When the H–Si–Si–NH2 surface dimer under −0.5% strain is calculated with r2SCAN ΔSCF with a full core hole, the Si 2p chemical shift for the left atom is 0.26 eV and the Si 2p core-level shift of the right atom is 0.62 eV.

When a surface with H3C–Si(O)–Si–Cl dimers under +1.5% strain is calculated with Quantum ESPRESSO (PBE, equivalent core), the Si 2p chemical shift for the left atom is 0.58 eV and the Si 2p core-level shift of the right atom is 0.59 eV.